* Zn7HgSeTe7 [Pm, No. 6]: mBJ calculated widest gap near the Fermi level 1.673 eV, calculated gap between filled and empty levels 1.673 eV
* H6AlO4I [C2/c], S substituting for I, 1 in 4: HSE06 hybrid DFT substitution energy 2.5 eV